At the r2SCAN level, an O atom (bonded to 2 Ga and 1 Zn; 2.95 Å from the defect) at an O vacancy holding two H (charge 0; as two H on metals; the missing O was bonded to 2 Ga and 1 Zn; nearest metals Zn at 1.8 Å, Ga at 2.0 Å, Ga at 2.2 Å, In at 3.6 Å and Zn at 3.7 Å) in InGaZnO₄ quenched into the amorphous state at 270 K ps⁻¹ (remark: such values missed their lab check; a learned potential made the glass; includes a lasting rearrangement of the glass) shows an electric quadrupole coupling constant C_Q of the O-17 nucleus of -5.04 MHz and an EFG asymmetry parameter η of 0.62.